Computed values

Task: estimate the r2SCAN meta-GGA result for orthorhombic Mg4Mn3Ga3 (space group Pmna).
Answer: largest atom-resolved magnetic moment 3.57 Bohr magnetons, spontaneous magnetization 0.00 T, magnitude of the spin polarization at the Fermi level 0.00 % and magnetic energy difference ΔE = E_other − EFM (lowest-energy other order) -42 meV per magnetic atom

Task: estimate the r²SCAN+rVV10 result for rhombohedral ZnNi3S4 (space group R-3m).
Answer: largest atom-resolved magnetic moment 1.28 Bohr magnetons and spontaneous magnetization 0.00 T

Q: What does r2SCAN meta-GGA give for Ga2IrO6 (space group P312)?
A: The largest atom-resolved magnetic moment is 0.96 Bohr magnetons, the spontaneous magnetization is 0.00 T and the magnetic energy difference ΔE = E_other − EFM (lowest-energy other order) is -125.6 meV per magnetic atom.

Q: What does r2SCAN meta-GGA give for monoclinic SrBi2NiSe5 (space group P2_1/m) (remark: the magnetic order is undecided)?
A: The largest atom-resolved magnetic moment is 0.53 Bohr magnetons, the spontaneous magnetization is 0.00 T, the magnitude of the spin polarization at the Fermi level is 0.00 % and the magnetic energy difference ΔE = E_other − EFM (lowest-energy other order) is -2 meV per magnetic atom.

Task: estimate the r²SCAN+U result for PtAu2CrO6 (space group P2/m).
Answer: largest atom-resolved magnetic moment 2.13 Bohr magnetons, spontaneous magnetization 0.00 T, magnitude of the spin polarization at the Fermi level 0.00 % and magnetic energy difference ΔE = E_other − EFM (lowest-energy other order) -5 meV per magnetic atom

Q: What does r²SCAN+rVV10 give for RbLiMnTe2 (space group I-4m2)?
A: The largest atom-resolved magnetic moment is 4.31 Bohr magnetons, the spontaneous magnetization is 0.00 T and the magnetic energy difference ΔE = E_other − EFM (lowest-energy other order) is -85 meV per magnetic atom.

Q: What does r²SCAN+U give for monoclinic CuMn3O4 (space group C2/m)?
A: The largest atom-resolved magnetic moment is 3.91 Bohr magnetons, the spontaneous magnetization is 0.00 T and the magnetic energy difference ΔE = E_other − EFM (lowest-energy other order) is -94 meV per magnetic atom.

Task: estimate the r²SCAN+U+rVV10 result for FeBrCl2 (space group C2/c).
Answer: largest atom-resolved magnetic moment 3.91 Bohr magnetons and spontaneous magnetization 0.00 T

Task: estimate the r2SCAN meta-GGA result for trigonal HfFeZn2 (space group P3m1) (remark: the magnetic order is undecided).
Answer: largest atom-resolved magnetic moment 2.35 Bohr magnetons, spontaneous magnetization 0.28 T, magnitude of the spin polarization at the Fermi level 14 % and magnetic energy difference ΔE = E_other − EFM (lowest-energy other order) 1 meV per magnetic atom

Q: What does HSEsol give for tetragonal Cu2FeGaS4 (space group I-42m)?
A: The largest atom-resolved magnetic moment is 3.73 Bohr magnetons, the spontaneous magnetization is 0.00 T and the magnetic energy difference ΔE = E_other − EFM (lowest-energy other order) is -43 meV per magnetic atom.

Q: What does r2SCAN meta-GGA give for triclinic Cu2SiO5 (space group P-1)?
A: The largest atom-resolved magnetic moment is 0.58 Bohr magnetons, the spontaneous magnetization is 0.06 T, the magnitude of the spin polarization at the Fermi level is 99 % and the magnetic energy difference ΔE = E_other − EFM (lowest-energy other order) is 5 meV per magnetic atom.

Q: What does r2SCAN meta-GGA give for trigonal CaMnHf2Se6 (space group P-31m)?
A: The largest atom-resolved magnetic moment is 4.39 Bohr magnetons, the spontaneous magnetization is 0.00 T and the magnetic energy difference ΔE = E_other − EFM (lowest-energy other order) is -4 meV per magnetic atom.

Q: What does r2SCAN meta-GGA give for tetragonal Sc2Fe3Si3 (space group P4/nmm)?
A: The largest atom-resolved magnetic moment is 2.52 Bohr magnetons, the spontaneous magnetization is 0.00 T, the magnitude of the spin polarization at the Fermi level is 0.00 % and the magnetic energy difference ΔE = E_other − EFM (lowest-energy other order) is -9 meV per magnetic atom.

Task: estimate the r²SCAN+U result for tetragonal LiMn2FeO4 (space group I-42m).
Answer: largest atom-resolved magnetic moment 3.97 Bohr magnetons, spontaneous magnetization 0.60 T and magnetic energy difference ΔE = E_other − EFM (lowest-energy other order) -239 meV per magnetic atom

Q: What does r²SCAN+rVV10 give for tetragonal Co2PdBi (space group I4/mmm)?
A: The largest atom-resolved magnetic moment is 1.90 Bohr magnetons, the spontaneous magnetization is 0.70 T, the magnitude of the spin polarization at the Fermi level is 53 % and the magnetic energy difference ΔE = E_other − EFM (lowest-energy other order) is 25 meV per magnetic atom.

Q: What does r²SCAN+rVV10 give for half-Heusler VCoSb?
A: The largest atom-resolved magnetic moment is 1.50 Bohr magnetons, the spontaneous magnetization is 0.24 T and the magnitude of the spin polarization at the Fermi level is 100 %.
In experiments on it, the saturation moment per atom is 0.06 μB (C1_b half-Heusler).